Within rev-vdW-DF2, adsorbed SiHI3 on the Ni-terminated δ-phase Ni2Si(100) slab (lattice parameters b < a < c) with a preadsorbed Si coverage of 15.3 nm⁻² (1.05 nm² of surface per periodic cell) (remark: this method missed its lab check on clean surfaces) is found to have an energy of adsorption (negative = exothermic) of -0.77 eV. B_In in InAl3P4 [No. 215] (atomically ordered alloy) was studied in DFT (r2SCAN), where its dNN(B–P) at q = 0 equals 2.07 angstrom and its displacement of B from the lattice site in charge state 0 equals 0.02 angstrom. an adsorbed aluminum cluster of 6 atoms on clean RuAl(110) (adsorption only, no surface reaction) was studied in DFT (PBEsol) (remark: the same calculation in r2SCAN+rVV10 missed its lab check; a larger cell may hold a lower, longer shape), where its energy of the heaped or upright form relative to the flat-lying form equals 1.29 eV. Within r2SCAN with HSE06 band edges, Al on Mg's site in MgZnO2 [Pmc21] (an ordered alloy) (remark: a further charge may be stable; this method missed its lab check) is found to have a highest stable charge state of 1 e and a lowest stable charge state of 0.00 e. Within HSE06+rVV10 on r2SCAN+rVV10 geometries, Ca adatom on free-standing 1L 1H-WSe2 with a WSe6 nanopore (one W and all six Se bonded to it absent) (remark: the same calculation in r2SCAN+rVV10 missed its lab check; the empty opening is metastable) is found to have an adsorption energy at the most stable site, relative to the isolated atom (positive = bound) of 5.39 eV, an energy at the top of the pass-through barrier, relative to the atom far from the sheet of -5.31 eV, a lowest-energy-site energy with respect to an adatom on the pristine monolayer of -4.64 eV and a transition-state energy for passing through the sheet, relative to an adatom on the pristine sheet of -4.56 eV. Within optB86b-vdW on r2SCAN geometries, Be_Zr in ZrSi2 [No. 63] (element-rich limits at μi = μi(pure element) or where a vacancy formation energy reaches zero, other compounds neglected) (remark: not checked against measurements) is found to have a heat of solution of bulk beryllium at the Zr-rich limit of 4.16 eV and a heat of solution of bulk beryllium at the Si-rich limit of 2.15 eV. A nearest-neighbor Sc_Mg–B_Mg pair in rock-salt MgO (charge +1, spin 1/2, about Cs symmetry, nucleus: O with 4 Mg at 1.98 to 2.12 Å and 1 Sc at 2.04 Å, 2.76 Å from the atom with the most spin, mean of 2 alike) was studied in hybrid DFT (HSE06), where its p-projected spin magnetization within the atom's PAW sphere equals 0.022 electrons. O elimination from adsorbed CF3C(O)2CHC(CF3)O, leaving adsorbed hfac and O on Rh(100) (hfac: hexafluoroacetylacetonate) was studied in harmonic transition-state theory on RPBE//rev-vdW-DF2 (remark: the barrier may be too low, as DFT didn't follow the whole path), where its log10 k_fwd (s⁻¹) at 200 °C equals 9.3, its log10 k_fwd (s⁻¹) at 300 °C equals 10.0, its log10 k_fwd (s⁻¹) at 400 °C equals 10.5 and its log10 of the reverse rate coefficient in s⁻¹ per surface site at 300 °C, for unit coverages of the reacting species equals 2.6. Within r2SCAN+rVV10, the etch step CF4(g) → CF3 (near the surface, with no covalent bond to it) + F (on 1 Ti) (CF4 breaking its C-F bond) on clean TiC(100) (simulation cell with a 1.21 nm² cross-section parallel to the surface) is found to have a Bader charge of the reacting Ti atom in the activated complex of 1.91 e, a Bader charge of the reacting C atom in the activated complex of 2.19 e and a Bader charge of the reacting F atom in the activated complex of -0.66 e. Within DFT (r2SCAN), a Ga atom (bonded to 4 O; 2.70 Å from the defect) at an O vacancy with one H 2.9 Å away (charge -1; as H on metal; the missing O was bonded to 3 Ga; the metals nearest to the vacant site are Ga at 1.6 Å, Ga at 1.6 Å, Ga at 2.1 Å, Ga at 3.4 Å and Ga at 3.4 Å) in amorphous Ga-Zn oxide (Ga:Zn = 5:1) (remark: not checked against measurements; a learned potential made the glass; metals trap two of the electrons; without the cell's charged background, about 0.2 eV higher per unit of positive charge; with the core hole its sign may differ) is found to have an initial-state Ga 1s core-level shift (CLS) from the mean Ga binding energy in the defect-free film of 0.15 eV and an initial-state gallium 1s core-electron binding energy minus that of the same atom without the defect of 0.01 eV. Within DFT (r2SCAN), Rh_Zn in MgZn3Se4 [No. 215] (atomically ordered alloy) is found to have a dNN(Rh–Se) at q = -1 of 2.50 angstrom and a displacement of Rh from the lattice site in charge state -1 of 0.29 angstrom. the gas-phase ligand-exchange reaction RhCl(PF3)2 + SiH2I2 → RhI(PF3)2 + SiH2ClI was studied in r2SCAN-D4//ωB97X-D3(BJ) (remark: not checked against measurements), where its ΔrH(298 K) equals -44.5 kJ/mol. Within r2SCAN+rVV10, the band of the bend of OH bonded to three La (mixed with the bend of OH bonded to Hf and two La; the 2nd highest in wavenumber of 4 such; 2 modes per cell) at the reacting site before the step O-H* + O-HfCl3* → (O)2HfCl2* + HCl (earlier: HfCl4 binds at O-H and loses Cl as HCl) on hydroxylated hexagonal La2O3(0001), with 10.0 OH per nm² (1.2 nm² cell) (remark: not checked against measurements; one of several forms of this termination) is found to have a per-cell infrared absorption intensity for light polarized normal to the surface of 0.2 km/mol. Within DD-PBE0 on HSE06 geometries, Ga on Si's site next to Ge on Si's site in α-quartz SiO2 [P3221] (charge +1, spin 1, about C1 symmetry) is found to have a total spin population on the Ga atoms of -0.01 electrons, a total spin population on the Ge atoms of -0.01 electrons, a total spin population on the O atoms of 2.04 electrons and a total spin population on the Si atoms of -0.02 electrons. The band of the symmetric Ge-H stretch of GeH2 bonded to Ge (one mode per cell) at the reacting site after the step Ge2H6(g) → Ge2H5* + H* (at neighbouring atoms of two dimers in one row (bare Si and bare Ge)) on adsorbate-free Si(001)-(2x1) (cell covering 2.4 square nanometres) was studied in DFT (PBEsol) (remark: the product may have lower forms), where its harmonic wavenumber equals 2074 cm-1. A nearest-neighbor Si_C–Si_C pair in 4H-SiC (4H polytype, charge +1, spin 1/2, on the hexagonal site of C and the hexagonal site of C, about Cs symmetry, nucleus: Si with 4 C at 1.86 to 1.89 Å, 3.75 Å from the atom with the most spin, mean of 2 alike) was studied in hybrid DFT (HSE06) (remark: the isotropic part lacks core polarization), where its ²⁹Si principal hyperfine coupling constant (smallest in magnitude) equals -1.94 MHz, its ²⁹Si A-tensor principal component of second-largest magnitude equals -2.25 MHz and its ²⁹Si A-tensor eigenvalue of greatest magnitude equals -4.33 MHz.